Computed values

| crystal | space group | case | theory | remark | result |
|---|---|---|---|---|---|
| Sn3GeSi2N8 | Pm | - | GLLB-SC | - | CBM effective mass 0.27 m_0 |
| In3Au3Ti2 | Amm2, No. 38 | P = 6 GPa | DFT-PBEsol | - | distance from In to its farthest first-shell neighbor 3.058 Å; ΔV/V0 -4.420 % |
| Ti2AlCuO6 | R3, No. 146 | - | GW (G₀W₀@PBE) | - | theoretical VBM–CBM gap 1.89 eV |
| alpha-bismuth ferrite | - | P = 1.5 GPa | DFT-PBE | - | theoretical VBM–CBM gap 1.06 eV |
| SnCuAg2 | Pmm2, No. 25 | +2% axial strain along [010] at fixed cross-section | DFT-PBEsol | - | mean nearest-neighbour distance 2.830 Å; distance from copper to the closest atom in its first coordination shell 2.825 Å; distance from Cu to its farthest first-shell neighbor 3.010 Å |
| SbFeO3 | R3c | - | DFT-PBEsol | - | E_form -1.28 eV per atom |
| Al4P3As | Amm2, No. 38 | - | GFN1-xTB (tight binding) | - | θD from elastic constants 438.6 K |
| HfCu2MgTe4 | I-4, No. 82 | - | DFT-PBEsol | doubtful | mh* (harmonic average over directions) 0.666 m_0 |